[HSE] HfO2 [Pca21], Ti on Hf's site next to a vacancy of O, charge -2, spin 1, on the O site with 4 Hf at a mean 2.18 Å, about C1 symmetry, nucleus: Hf with 6 O at 2.06 to 2.22 Å, 3.21 Å from the atom with the most spin (remark: the electron may be partly the host's own): atomic spin population (Voronoi partitioning) = 0.023 electrons, net p-electron spin within the atom's projector augmented-wave sphere = 0.001 electrons, d-projected spin magnetization within the atom's PAW sphere = 0.011 electrons